Calculated properties

[transition-state theory on r²SCAN+rVV10 (no better than guessing on published processes)] bare TiN(100) versus amorphous SiO2 with 4.1 OH per nm², initial uptake of (1-ethyl-1,4-cyclohexadiene)(ethylbenzene)ruthenium after the inhibitor (dimethylamino)trimethylsilane (100 Pa; a full layer wherever it stays), precursor at 10 Pa (remark: this method missed its lab check on sticking probabilities; first steps on ideal surfaces, not a film's selectivity; one patch of a glass that a learned potential made; the limits are for a further step that takes 1 s or no time; the reference surface relaxed to a lower form; the slab has a lower form; this approach missed its lab check on selectivity; uptake on SiO2 is rough; uptake on TiN(100) may be too low): lower limit of log10 of the uptake rate on TiN(100) over that on SiO2 (150 °C) = 36.1, lower limit of log10 of the uptake rate on TiN(100) over that on SiO2 (250 °C) = 29.3, upper limit of log10 of the uptake rate on TiN(100) over that on SiO2 (150 °C) = 39.5, upper limit of log10 of the uptake rate on TiN(100) over that on SiO2 (250 °C) = 32.6